Formula	Space group	Case	measured	Theory	Result
W3Zr2Si4	C2/m	-	-	r2SCAN	unit-cell edge length a 12.87 Å; lattice parameter b 4.668 Å; cell parameter along the c axis 4.957 Å; density 9.854 g/cm3; avg. NN distance rNN 2.615 Å; conventional unit cell angle β 106.7 deg
ZrSnS₄	-	atomically thin sheet	-	PBE	unit-cell edge length a 3.674 Å; lattice parameter b 6.468 Å; avg. NN distance rNN 2.569 Å; z_max − z_min of the atomic positions 2.930 Å
GaAl₄P₅	R3m, No. 160	+3% (0001) biaxial strain	-	PBEsol	unit-cell edge length a 3.980 Å; cell parameter along the c axis 46.59 Å; density 2.591 g/cm3; avg. NN distance rNN 2.370 Å; shortest center-to-vertex distance in the Al coordination polyhedron 2.367 Å; longest Al bond length in the first coordination shell 2.413 Å
TlBiS₂	R3̄m, No. 166	-	a = 4.15 Å (rhombohedral)	r2SCAN	unit-cell edge length a 4.121 Å; cell parameter along the c axis 22.28 Å; density 7.261 g/cm3; avg. NN distance rNN 2.937 Å
TiVO4	Pc	+1.5% uniaxial strain along [001]	-	PBE	unit-cell edge length a 5.512 Å; lattice parameter b 4.570 Å; cell parameter along the c axis 5.538 Å; density 4.301 g/cm3; avg. NN distance rNN 1.851 Å; shortest center-to-vertex distance in the V coordination polyhedron 1.845 Å
Hf₄CN₃	Pm3̄m, No. 221	-	-	PBEsol	unit-cell edge length a 4.519 Å; density 13.82 g/cm3; avg. NN distance rNN 2.260 Å
Hf₂Ta₃C₅	R3̄m, No. 166	-	-	PBE	unit-cell edge length a 3.211 Å; cell parameter along the c axis 39.34 Å; density 13.61 g/cm3; avg. NN distance rNN 2.261 Å; shortest center-to-vertex distance in the Ta coordination polyhedron 2.245 Å; longest Ta bond length in the first coordination shell 2.254 Å
GaB₃SbP₃	R3m, No. 160	-	-	PBEsol	unit-cell edge length a 7.000 Å; cell parameter along the c axis 8.493 Å; density 4.379 g/cm3; avg. NN distance rNN 2.085 Å
Ti2TaNbAl12	Pmmm	-2% uniaxial strain along [100]	-	r2SCAN	unit-cell edge length a 3.747 Å; lattice parameter b 7.707 Å; cell parameter along the c axis 8.589 Å; density 4.642 g/cm3; avg. NN distance rNN 2.686 Å; shortest center-to-vertex distance in the Al coordination polyhedron 2.684 Å
ScAlB₂N₄	Pm, No. 6	-3% [001] uniaxial strain	-	PBEsol	unit-cell edge length a 4.483 Å; lattice parameter b 2.896 Å; cell parameter along the c axis 5.194 Å; density 3.688 g/cm3; avg. NN distance rNN 1.635 Å; shortest center-to-vertex distance in the B coordination polyhedron 1.493 Å
HgZnSeTe	P3m1, No. 156	-	-	PBEsol	unit-cell edge length a 4.275 Å; cell parameter along the c axis 7.144 Å; density 6.941 g/cm3; avg. NN distance rNN 2.591 Å
SnSiO4	Cc	-	-	PBE	unit-cell edge length a 12.23 Å; lattice parameter b 8.999 Å; cell parameter along the c axis 5.130 Å; density 2.713 g/cm3; avg. NN distance rNN 1.737 Å; conventional unit cell angle β 114.0 deg